First-principles data

Pb2ZnO3 (P-3m1, #164) by DFT (LDA) -> formation energy -1.3 eV atom⁻¹